DFT results

Crystal	Symmetry	Method	Result
TlMoH2Br8	P-1	r²SCAN+U+rVV10	other spins edge below the valence band top 0.48 eV; other spins edge above the conduction band bottom 1.65 eV
RbAg(SO4)2	P-1	r2SCAN	mean Bader basin volume (Rb) 25.8 Å³; mean Bader basin volume (Ag) 17.2 Å³; mean Bader basin volume (S) 3.7 Å³; mean Bader basin volume (O) 15.9 Å³